Calculated properties

According to rev-vdW-DF2, Sc(MeCp)3 adsorbed on Al/Sc-terminated Al3Sc(111) precovered with 6.9 CH3 per nm² (A = 2.03 nm²) (remark: this method missed its lab check on clean surfaces) has a surface binding energy of the adsorbate, E<sub>b</sub> (negative if bound) of -0.58 eV.

At the binary-encounter-Bethe (BEB) theory on G0W0 levels//ωB97X-D3(BJ) level, gaseous CoO (name: cobalt monoxide) (remark: not checked against measurements) shows a total electron impact ionisation cross-section at 10 eV of 0.0992 Å², a total electron impact ionisation cross-section at 12 eV of 0.470 Å², a total electron impact ionisation cross-section at 15 eV of 1.21 Å², a total electron impact ionisation cross-section at 20 eV of 2.32 Å², a total electron impact ionisation cross-section at 30 eV of 3.79 Å² and a total electron impact ionisation cross-section at 50 eV of 5.19 Å².

At the rev-vdW-DF2//r2SCAN+rVV10 level, BF<sub>3</sub> adsorbed on the clean m-HfO<sub>2</sub>(001) surface (coverage 0.95 per nm², reacted: split into BF2 (on Hf and O) and F (on Hf), 1 B-F bond opened) (remark: not checked against measurements; the surface is metastable, as it has a lower form; other products may be lower) shows a reaction energy for chemisorption from the gas, with reaction at the surface (negative = exothermic) of -3.75 eV.

According to LAK with a full core hole on r2SCAN geometries, an O atom (neighbours Ga at 1.81 Å (which has 4 O), Zn at 1.99 Å (4 O), In at 2.17 Å (5 O); 2.47 Å from the defect) at an O vacancy (charge +2; the missing O was bonded to 2 In, 1 Ga and 1 Zn; nearest metals Zn at 2.3 Å, In at 2.5 Å, In at 2.7 Å, Ga at 2.9 Å and In at 3.1 Å) in a-In–Ga–Zn–O with cation ratio In:Ga:Zn = 3:1:1 (spectral broadening 1 eV, measured ZnO peak used as the energy calibration standard) (remark: not checked against measurements; a learned potential made the glass) has a peak absorption cross section at the oxygen K edge (1st peak out of 4) of 0.92 Mb, an O K-edge absorption cross section at the 2nd of 4 peaks of 0.68 Mb, an O K-edge XAS peak height (absolute cross section, 3rd of 4 peaks) of 0.80 Mb and an O K-edge XAS intensity at the top of peak 4 of 4 (as a cross section) of 0.42 Mb.

At the rev-vdW-DF2 level, the surface reaction SiCl<sub>2</sub>CH<sub>3</sub>(a) → CH<sub>3</sub>(a) + SiCl<sub>2</sub>(a) on (Sc,Si)-terminated ScSi(010) in the c < a < b axis convention (remark: not checked against measurements) shows a ΔE<sub>rxn</sub> (species adsorbed separately) of 0.15 eV.

At the r2SCAN+rVV10 level, the reaction O-W(NtBu)2(NMe2)* + H2S → O-W(NtBu)2(SH)* + HNMe2 (co-reactant's ligand exchange; following O-H* + W(NtBu)2(NMe2)2 → O-W(NtBu)2(NMe2)* + HNMe2; the grafted W is bonded to one O of the surface) on hydroxylated α-cristobalite SiO<sub>2</sub>(101) (single silanols, 4.9 OH/nm²) (simulation cell of area 1.63 nm²) (remark: charges from the smooth valence density) shows an atoms-in-molecules (Bader) charge on the reacting tungsten in the activated complex of 2.50 e, an atoms-in-molecules (Bader) charge on the reacting nitrogen in the activated complex of -1.25 e, an atoms-in-molecules (Bader) charge on the reacting sulfur in the activated complex of -0.25 e and an atoms-in-molecules (Bader) charge on the reacting hydrogen in the activated complex of 0.27 e.

At the rev-vdW-DF2 level, an ordered monolayer of the thiol C12H10S (R-SH → RS* + H*, R = biphenyl-4-yl, H* on a surface anion) on bare AlN(10-10) (4.32 molecules per nm², 2 per cell) (remark: this kind of calculation missed its lab check; such changes were mostly too negative) shows a work function change upon coating (vacuum level shift, no band bending) of -0.65 eV.

According to r2SCAN, defect complex V_O + 2 H near the heterointerface of an amorphous HfO<sub>2</sub> film on amorphous SiO<sub>2</sub> (1.2 Å into the a-HfO<sub>2</sub> from interface 1) (remark: one site in one model; not checked against measurements) has an energy required to remove 2 H as free atoms, with the charge staying at 0 of 5.98 eV and a binding energy of 2 H relative to free atoms (positive = bound), with the Fermi level at the conduction band minimum of amorphous HfO<sub>2</sub> of 5.98 eV.

According to PBEsol, substitutional W at the Al site of the Σ5 (210)[001] symmetric tilt grain boundary in CsCl-type RuAl (Γ = 1/1.19 atoms/nm²) (remark: not checked against measurements) has a segregation energy at the most stable site, relative to a substitutional site in bulk RuAl (negative = favorable segregation) of 0.07 eV.

According to HSE06, gallium-site rhenium in gallium(III) nitride (charge +2, spin 1, about C3v symmetry, nucleus: Re with 4 N at 1.91 to 1.94 Å, part of the defect and with the most spin) has a net unpaired spin inside the atomic Voronoi polyhedron of 1.373 electrons, an atomic s spin population ρ<sub>s</sub> (PAW sphere) of 0.016 electrons, a PAW-sphere p spin population of the atom of -0.001 electrons and a d contribution to the site's PAW-sphere spin magnetisation of 1.398 electrons.

According to ωB97X-D3(BJ), the gas-phase proton-transfer reaction SiHF(CH<sub>3</sub>)<sub>2</sub> + HF → SiHF<sub>2</sub>CH<sub>3</sub> + CH<sub>4</sub> has a r(Si–F) for the bond formed in the first product of 1.60 Å, a Mayer bond order of the new Si-F bond in the first product of 1.11, a Hirshfeld charge q(Si) in the first product of 0.52 e, a new H–C bond length in the second product of 1.10 Å and a Mayer bond order (MBO) of the newly formed H–C bond in the second product of 1.00.

According to HSE06 on r2SCAN geometries, a Ga atom (bonded to 4 O; 3.44 Å from the defect) at an O vacancy holding one H (charge +1; as H on metal; the missing O was bonded to 1 In and 2 Ga; nearest metals Ga at 1.9 Å, Ga at 1.9 Å, In at 2.4 Å, In at 3.4 Å and Ga at 3.5 Å) in amorphous indium-gallium oxide (1:1 In:Ga) (remark: such values missed their lab check; a learned potential made the glass) has a C_Q(⁷¹Ga) of 17.6 MHz.

According to r2SCAN on HSE06 geometries, Si on Hf's site next to interstitial O in HfZrO4 (space group Pc) (polar orthorhombic phase, Hf and Zr in alternate (001) planes, charge -1, spin 1/2, about C1 symmetry, nucleus: O with 2 Zr at 2.03 to 2.18 Å and 1 Hf at 2.12 Å, 4.57 Å from the atom with the most spin) (remark: this charge is never the stable one; in a test radical the isotropic part was over 25% off the all-electron value) has a ¹⁷O isotropic hyperfine coupling constant of -5.86 MHz and a ¹⁷O anisotropic HFCC A<sub>aniso</sub> (A∥ = A<sub>iso</sub> + 2A_aniso) of -3.83 MHz.

At the harmonic transition-state theory on r2SCAN+rVV10//rev-vdW-DF2 level, CH<sub>3</sub>CH(CH<sub>3</sub>)OH(ads) → CH<sub>3</sub>CH(CH<sub>2</sub>)OH(ads) + H(ads) on Ru(0001) with 1.3 nm⁻² of preadsorbed 2,3-dimethylbutadiene (1.59 nm² cell, dmbd: 2,3-dimethylbutadiene) (remark: the same calculation in rev-vdW-DF2 missed its lab check on clean surfaces' barriers; may be too fast, as any rise to the separated fragments isn't counted) shows a log10(k<sub>f</sub>/s⁻¹) at 200 °C of 6.0, a log10(k<sub>f</sub>/s⁻¹) at 300 °C of 7.0 and a log10(k<sub>f</sub>/s⁻¹) at 400 °C of 7.8.

According to r2SCAN, interstitial C in Pd2Si (space group P-62m) (most stable site, C next to 2 Si and 3 Pd) has a minimum C-Si distance of 1.89 Å, a minimum C-Pd distance of 2.18 Å and a separation of the carbon atom from the closest ideal C-neighboring silicon lattice site of 1.75 Å.

According to r2SCAN+rVV10, a 6-layer stack of BN in Ab Bc Ab Ca Ab Bc stacking (bottom-up stacking notation, uppercase anions) (remark: not checked against measurements) has a contribution of layer 5 from the bottom to the conduction band minimum of 12 % and a contribution of layer 6 from the bottom to the conduction band minimum of 8 %.